With DFT-PBEsol, we obtain for the (110) surface of B2 FeRh [Pm-3m] (10.5 Å film) a vacuum work function of 4.93 eV. With rev-vdW-DF2, we obtain for the Co2ZrSi2(100) surface [I4/mmm, tetragonal] (9.3 Å film) a vacuum work function of 4.73 eV. With DFT-PBEsol, we obtain for a sulfur substitutional on chlorine in antiperovskite Na3OCl (1 in 8) a ΔE_sub of 2.49 eV. Calculations on a (010) slab of TiVS2 (about 12 Å thick (on the ordered crystal's own axes), with Hf for the outermost Ti) with DFT-r2SCAN yield a vacuum work function of 3.68 eV. In experiments on PbS (Fm-3m), the electron affinity is 4.6 eV (300 K). With LAK, we obtain for the (001) surface of galena (PbS) [Fm-3m] (14.8 Å film) a CBM depth below vacuum of 3.10 eV. With DFT (LDA), we obtain for Zr2VZn3 [R-3m, rhombohedral] a magnetic moment of 0.00 μB per atom. With DFT-PBEsol, we obtain for a neutral vacant selenium site in Sn3Se2Te [P-3m1, trigonal] (24-atom cell) a mean radial displacement of the defect's first coordination shell (positive outward) of -0.092 Å and a maximum host-atom displacement of 0.164 Å. Calculations on a sheet of ZrNI [R-3m] (2 layers) with PBE+D3(BJ) yield a valence band maximum below the vacuum level of 5.07 eV.